DFT results

When CaLa2Ag (space group Immm) is calculated with r2SCAN, the volume-normalised absorption cross-section of a small spherical particle in water over 400–700 nm is 23 μm²/μm³ and the volume-normalised absorption cross-section of a small spherical particle in water over 700–1350 nm is 4.3 μm²/μm³.